First-principles data

According to r²SCAN, the (101) surface of HfTiSi in P4/nmm (9.9 Å film) has an average nearest-neighbor distance of 2.647 Å, a film thickness (nucleus to nucleus) of 8.607 Å and a shortest interatomic contact of 2.568 Å.
At the PBEsol level, an Ag3PTe4(100) slab in Pmn2_1 (8.6 Å slab) shows a surface energy γ of 0.22 J/m².
According to PBEsol, Li2BaSrP2 in C2/m has a V/N of 23.0 Å3/atom.
According to r²SCAN, a neutral F vacancy (site 1 of 3) in TiAgF6 in P-1 (32-atom cell) (remark: doubtful) has a net spin magnetisation per cell of 3 μ_B and a maximum atom-resolved spin moment of 0.592 μ_B.